At the DD-r2SCANH with spin-orbit coupling level, Sr4SnN4 (C2/c) shows an E_g^dir − E_g (DD-r2SCANH) of 0.05 eV.